Calculations on an atomically thin sheet of GaS (P6₃mc, no. 186) (3-layer-thick film) with SevenNet-l3i5+D3(BJ) (machine-learned potential) yield a cleaving energy of 0.30 J m-2.